CdSnP2 chalcopyrite by strained cells' levels (r2SCAN, without spin-orbit coupling) -> CBM deformation potential E_def 6.1 eV
ScCu3Al2 (P63/mmc), (10-14) surface by DFT (r2SCAN) -> surface energy 1.6 J/m^2
ordered Hg0.25Zn0.75S (Pmn2_1) by AMSET without the carriers' screening of phonons (r2SCAN's bands fitted to HSE06's, with spin-orbit coupling) -> electron mobility at 900 K (AMSET) 39 cm²/Vs, AMSET-calculated power factor (PF) at 900 K, maximised over electron concentration 3.6 μW/(cm K²), AMSET thermopower at n = 10¹⁹ cm⁻³ and T = 900 K -234 μV K⁻¹, peak n-type ZT at 900 K with an assumed lattice thermal conductivity 0.27, electron mobility μe at 900 K along the second-highest-mobility axis (AMSET) 39 cm²/Vs, inverse electron lifetime due to polar phonons in the impurity-free crystal at 900 K 192.5 per ps
Sc4SiSe3 (I4/mmm) by anisotropic Eliashberg theory in r2SCAN -> anisotropic Eliashberg Tc (r2SCAN, with any spin-orbit correction) 0.0 K
Sr2NI (R-3m) by the Bethe-Salpeter equation for an X-ray absorption spectrum (on r2SCAN's bands) -> N K-edge XANES first-peak cross section (BSE) 2.75 Mb
PbGe2O6 (P-31m) by DFT (r2SCAN) -> κph,a (300 K, r2SCAN BTE) 19.41 W/mK, lattice thermal cond. κ_latt ∥ b (T = 300 K, r2SCAN, Boltzmann eq.) 19.41 W/mK, phonon thermal conductivity along the c axis at room temperature from r2SCAN Boltzmann transport calculations 18.54 W/mK, phonon mean-free-path at a normalised accumulated thermal conductivity of 0.5 at room temperature (Peierls–Boltzmann equation, r²SCAN) 90.5 nm, isotopically pure average lattice thermal conductivity at room temperature (r2SCAN, BTE) 19.38 W/mK, τ_4ph⁻¹/τ_tot⁻¹ for heat-carrying modes (r2SCAN-BTE, T = 300 K) 2.6 %
CaRhBi (Pnma) by r2SCAN+rVV10 -> V/N 23 Å^3/atom
CaMgGeO4 (Pnma) by hybrid DFT (HSE06) -> calculated min. direct gap 5.56 eV, calculated band-gap energy (incl. SOC) 5.56 eV